harmonic transition-state theory on optB88-vdW//rev-vdW-DF2 run on the reaction TiHCpCl2* + H* → TiCpCl2* + H2* on Al-terminated Al3Ti(110) (remark: the same calculation in rev-vdW-DF2 missed its lab check on barriers; no saddle, and the path may rise further) finished: log10 of the forward rate constant in site⁻¹ s⁻¹ at 200 °C and unit coverages = 4.0, log10 of the forward rate constant in site⁻¹ s⁻¹ at 300 °C and unit coverages = 5.5, log10 of the forward rate constant in site⁻¹ s⁻¹ at 400 °C and unit coverages = 6.6, log10 of the reverse rate constant in s⁻¹ at 300 °C, per site at unit coverages = 4.7
r2SCAN run on amorphous In-Ga-Zn-O (In:Ga:Zn = 2:1:3), In atom (neighbours O at 2.10, 2.15, 2.16, 2.24, 2.25 and 2.61 Å; nearest metal Zn at 3.07 Å; 4.89 Å from the defect) at an O vacancy (charge +1; the missing O was bonded to 1 In and 2 Zn; nearest metals In at 1.4 Å, Zn at 2.5 Å, Zn at 2.8 Å, In at 3.0 Å and Zn at 3.2 Å) (remark: not checked against measurements; a learned potential made the glass; this method's Ga and In couplings were 30 to 70% too small in two measured radicals; the isotropic part lacks core polarization; this form is never the stable one in HSE06) finished: a_iso(¹¹⁵In) = 50.3 MHz, ¹¹⁵In hyperfine coupling tensor principal component (smallest in magnitude) = 49.3 MHz, ¹¹⁵In A-tensor principal value (middle by absolute value) = 49.5 MHz, ¹¹⁵In hyperfine coupling tensor principal component (largest in magnitude) = 52.0 MHz
CCSD(T) with measured sublimation enthalpies and rev-vdW-DF2's formation energy of the solid run on the reaction Ti(N(CH3)2)3Cp(g) + 2 SiH2Cl2(g) → TiSi2(s) + CpH(g) + 3 CH3NCH2(g) + H2(g) + 4 HCl(g) finished: enthalpy change of the reaction at 298 K = 6.45 eV
harmonic transition-state theory on RPBE//rev-vdW-DF2 run on the reaction Cu(P(CH3)3)(acac)* → Cu(acac)* + P(CH3)3* on Al-terminated θ-CuAl2(001), acac: acetylacetonate (remark: the barrier may be far too high, as the path may not begin at the reactant's lowest pose) finished: log10 of the reactive sticking coefficient at 300 °C = -0.1
r2SCAN-D4//ωB97X-D3(BJ) run on the gas-phase dissociative ionization e⁻ + SiH3(nPr) → SiH2(nPr)⁺ + H + 2 e⁻ (remark: not checked against measurements) finished: 0 K thermochemical limit for the reaction = 10.78 eV
transition-state theory on HSE06-D3(BJ)//r2SCAN+rVV10 run on a-Si₃N₄ surface bearing 4.3 NH₂ groups and 4.3 NH groups per nm², reaction N-H* + Ru(tmm)(CO)3 → N-Ru(CO)3(tmm·H)* (Ru(tmm)(CO)3 = tricarbonyl(trimethylenemethane)ruthenium) at a full inhibitor layer of HCOOH (bound by HCOOH + NH2* → CHO2* + NH3; 4.3 per nm²), in-plane cell area 1.16 nm², pressure of the gas 10 Pa (remark: not checked against measurements; from a constrained structure, not a true saddle; its edge-sharing tetrahedra may be unusually reactive; one patch of a glass that a learned potential made; the slab has a lower form; the true top may be higher; with estimated vibrations) finished: kB T² d ln k/dT for the reaction from the adsorbed state at 250 °C = 1.48 eV, log10[k(250 °C)/s⁻¹] for the adsorbed precursor state reacting = -1.1, base-10 logarithm of the reverse rate coefficient in s⁻¹ at 250 °C = 2.9, log10 of the forward rate per site in s⁻¹ at 250 °C, ignoring the reverse reaction = -9.3
transition-state theory on PBE0-D3(BJ) run on gas-phase reaction BiH2(NiPr2) → BiH + HNiPr2 (remark: not checked against measurements; the products need a change of spin) finished: log10 of the first-order rate coefficient at the high-pressure limit, in s⁻¹, at 200 °C = -0.7, log10 of the first-order rate coefficient at the high-pressure limit, in s⁻¹, at 300 °C = 1.8, log10 of the first-order rate coefficient at the high-pressure limit, in s⁻¹, at 400 °C = 3.5
PBEsol run on wurtzite-type GaN with gadolinium substituted on 8.33% of the cation sites, +3% biaxially strained (0001) film, disorder represented by a single Ga₄₄Gd₄N₄₈ SQS, concerted polarization flip through the flat-layered hexagonal structure (remark: not checked against measurements) finished: ferroelectric switching barrier = 358.2 meV per formula unit, relative energy of the reversed state (initial state = 0, dopants not redistributed) = 0.4 meV per formula unit
r2SCAN-D4//ωB97X-D3(BJ) run on the gas-phase reaction CH3CH2OH + Si(OH)3(Si(OH)3) → SiH(OH)3 + Si(OH)3(OCH2CH3), second reactant: a molecular model of an oxygen vacancy, which is an Si-Si bond; surface modeled: silica (remark: not checked against measurements) finished: ΔH_rxn at 298 K = -139.0 kJ mol⁻¹
detailed balance with unit sticking on RPBE//rev-vdW-DF2 run on SiFI₃(ads) on CoSi(100) with Co/Si termination (remark: the same calculation in rev-vdW-DF2 missed its lab check on binding energies) finished: log10(k_des/s⁻¹) at 200 °C = 4.9, log10(k_des/s⁻¹) at 300 °C = 7.0, log10(k_des/s⁻¹) at 400 °C = 8.4
rev-vdW-DF2//r2SCAN+rVV10 run on Si(nPr)(OMe)3 adsorbed on hydroxylated monoclinic ZrO2(-111), with 4.5 bridging OH per nm², coverage 0.75 per nm², intact (remark: not checked against measurements; a bond of the surface opens) finished: ΔE_ads (negative means binding) = -1.87 eV
HSE06 run on an N vacancy near the interface of Si3N4 on the polar faces of Al0.25Ga0.75N, 5.3 Å into the amorphous Si3N4 from interface 2, the N face, (000-1), of Al0.25Ga0.75N against Si3N4, at a site bonded to 3 Si (remark: one site in one model) finished: total spin magnetisation in charge state +2 = 1 μB, smallest Si-Si interatomic distance across the vacant site (charge state +2) = 3.41 Å, Hirshfeld spin on the main spin-bearing atom, Si, q = +2 = 0.57 μB
r2SCAN+rVV10 run on Si-substituted wurtzite AlN (cation-site fraction 6.25%) with compensating cation vacancies (cation-site fraction 2.08%), (0001) thin film under +1% biaxial strain, one quasirandom Al₄₄Si₃N₄₈ supercell (remark: the same calculation in HSE06 missed its lab check) finished: computed band-gap energy (counting any defect levels) = 3.21 eV
r2SCAN+rVV10 run on GaAs(100)-(2×2), ending in As dimers with one H each, etch step *AsH + HBr(g) → Br (on 2 Ga) + *AsH-H (HBr splitting its H-Br bond), lateral cell area of 1.28 nm² (remark: not checked against measurements) finished: adsorption energy before reaction (negative if bound) = -0.37 eV, reaction energy from the separated reactants to the product = -0.87 eV
LDA run on α-PbO₂-structured TiO₂ with 4 Al_Ti and 4 Ta_Ti substitutions in 8 formula units, stress-free, lowest-energy arrangement identified (remark: the same calculation in r2SCAN+rVV10 missed its lab check; these methods wrongly put other TiO2 phases below rutile; the α-PbO2-type cell's phonons weren't tested) finished: energy difference ΔE relative to the rutile structure = -104.4 meV per formula unit
RPA@r2SCAN on r2SCAN+rVV10 geometries run on polar orthorhombic HfO₂ (space group Pca2₁), coherent (nucleation-free) switching through Pbcm, oxygen shifting across the cation planes, (001) film, -1% biaxial strain (remark: not checked against measurements) finished: ferroelectric switching barrier = 183.4 meV per formula unit